Simulation summary

HfSeTe (#164), 2D sheet, 2 layers / r²SCAN+D3(BJ) / ionisation energy 4.95 eV
Ga3SeS2 (Cm), sheet, 2 layers / HISS (remark: doubtful) / ionisation energy 6.39 eV
MgSnSi$_2$O$_6$ (#146), 2D sheet, 3 layers / PBEsol+D3(BJ) (remark: doubtful) / ionisation energy 2.71 eV
CaAg$_2$GeS$_4$ (#23), (100) surface plane, 16.9 Å film / DFT (PBEsol) / ionisation energy 5.06 eV
VPtSe4, P_{Se} (site 3 of 4) in a sheet, 6.25% P-doped / r2SCAN meta-GGA (remark: doubtful) / ionisation energy 5.41 eV
Ge$_2$Sb$_2$Se$_5$ (#164), 2D sheet, 1 layer / rev-vdW-DF2 / ionisation energy 5.48 eV
TiGeTe$_6$ (#12), 2D sheet, 2 layers / r²SCAN+D3(BJ) / ionisation energy 4.89 eV
Cs$_2$Se (caesium selenide) (#43), (010) surface plane, 9.6 Å film / PBEsol+D3(BJ) / ionisation energy 2.54 eV